DFT results

Formula, Space group, Method, Remark, Maximum zone-centre vibrational frequency of the computational cell [cm^-1]
monoclinic Mo8Nb2Ta, "C2/m, monoclinic", MACE-MPA-0 (machine-learned potential), -, 255.0
cubic AlBiO6Pb2, "Fm-3m, cubic", DFT (PBEsol), -, 718.2
orthorhombic IrO8RuSr4, "Cmmm, orthorhombic", MACE-MPA-0 (machine-learned potential), -, 708.6
In2Bi2S2SeTe3, Imm2, MACE-MPA-0 (machine-learned potential), -, 209.8
RbKTlFeO4, I-4, DFT (PBEsol), not the ground state; doubtful: two programs disagree under PBEsol, 562.0
monoclinic Nb3PS6, "P2_1/m, monoclinic", PET-MAD-S 1.6 (machine-learned potential), -, 474.5
orthorhombic Ag7La2Zn, "Amm2, orthorhombic", PET-OMat-S (machine-learned potential), -, 200.3
cubic Al4LaO12Sc3, "Im-3m, cubic", MACE-MPA-0 (machine-learned potential), -, 814.8